Computed values

Q: What does r2SCAN give for RhPdZn2 [Fm-3m]?
A: The shear modulus is 77 GPa and the Young's modulus is 203 GPa.